formula	case	method	remark	calculated gap between the doped cell's filled and empty bands (at the sampled k-points) [eV]
bulk Ge (Fd-3m) containing Pb_Ge defects at a site fraction of 1.56% (6.8×10²⁰ cm⁻³)	periodically repeated neutral dopants, lattice constants fixed at the undoped r2SCAN values, no SOC, L-point conduction band edge	HSE06 on r2SCAN geometries	not checked against measurements; other states lie between the host-like edges	0.627
4H-SiC (P63mc) with a substitutional Te concentration of 1.3×10²¹/cm³ (2.78% of Si lattice sites)	neutral dopants periodically arranged on quasi-cubic sites (4 C neighbors, Cs symmetry), undoped lattice constants from r2SCAN, SOC omitted	HSE06 on r2SCAN geometries	not checked against measurements; another form is close in energy, and other methods may prefer it	0.872
nitrogen-doped 4H-SiC (P6_3mc) with [N_Si] = 7.6×10²⁰ cm⁻³ (1.56% of that sublattice)	neutral dopants periodically arranged on quasi-cubic sites (4 C neighbors, Cs symmetry), undoped lattice constants from r2SCAN, SOC omitted	HSE06 on r2SCAN geometries	not checked against measurements; another form is close in energy, and other methods may prefer it	1.436
rhombohedral InGaZnO4 (R3m) with Sr substituting for 25% of the Zn (3.1×10²¹ dopants per cm³)	layered Ga/Zn ordering, periodically repeated neutral impurities, r2SCAN lattice of the pure host crystal, spin-orbit coupling not included	HSE06 on r2SCAN geometries	not checked against measurements; other states lie between the host-like edges	3.313
heavily lanthanum-doped β-Ga2O3 (C2/m) with dopants occupying 8.33% of the gallium sites (3.2×10²¹ atoms/cm³)	charge-neutral periodic doping, site bonded to 6 oxygen atoms, cell fixed to the undoped r2SCAN lattice, no spin-orbit interaction	HSE06 on r2SCAN geometries	not checked against measurements; other states lie between the host-like edges	4.349
heavily thallium-doped β-Ga2O3 (C2/m) with dopants occupying 4.17% of the gallium sites (1.6×10²¹ atoms/cm³)	periodic supercell, dopant charge state q = 0, site next to 6 O, undoped r2SCAN cell parameters, site point group m, SOC not included	HSE06 on r2SCAN geometries	not checked against measurements; other states lie between the host-like edges	3.936
Pb-substituted SiGe (F-43m, Ge-site dopant fraction 6.25%, dopant concentration 1.5×10²¹ cm⁻³)	long-range-ordered alloy, regularly spaced neutral dopants, constrained to the pristine r2SCAN cell, no SO coupling	HSE06 on r2SCAN geometries	not checked against measurements; other states lie between the host-like edges	0.914
heavily boron-doped β-Ga2O3 (C2/m) with dopants occupying 8.33% of the gallium sites (3.2×10²¹ atoms/cm³)	charge-neutral periodic doping, site bonded to 4 oxygen atoms, cell fixed to the undoped r2SCAN lattice, no spin-orbit interaction	LAK on r2SCAN geometries	not checked against measurements; other states lie between the host-like edges	3.277
heavily Tl-doped In2O3 (Ia-3) with 3.12% substitution on the In sublattice (9.5×10²⁰ cm⁻³)	periodically repeated neutral dopants, site with 6 O neighbors and point symmetry 2, r2SCAN lattice constants of the pristine host, no SOC	HSE06 on r2SCAN geometries	not checked against measurements; another form is close in energy, and other methods may prefer it; other states lie between the host-like edges	2.442
heavily boron-doped β-Ga2O3 (C2/m) with dopants occupying 4.17% of the gallium sites (1.6×10²¹ atoms/cm³)	periodic supercell, dopant charge state q = 0, site next to 4 O, undoped r2SCAN cell parameters, site point group m, SOC not included	TASK on r2SCAN geometries	not checked against measurements; another form is close in energy, and other methods may prefer it; other states lie between the host-like edges	3.873
InGaZnO4 (R3m) with Ta on 11.1% of the In sites (1.4×10²¹ cm⁻³)	crystal with Ga and Zn in separate layers, periodic array of neutral dopants, at the undoped r2SCAN lattice, no spin-orbit coupling	TASK on r2SCAN geometries	not checked against measurements; a negative gap means that bands overlap; its carriers are neither clearly free nor bound	-0.179
2H-MoSe2 (space group P63/mmc) doped with 2.0×10²¹ cm⁻³ vanadium occupying 12.5% of the molybdenum sites	neutral dopants periodically arranged in the layered bulk, cell fixed to the undoped r2SCAN+rVV10 one, spin-orbit interaction omitted	HSE06 on r2SCAN+rVV10 geometries	not checked against measurements; its carriers are neither clearly free nor bound	0.108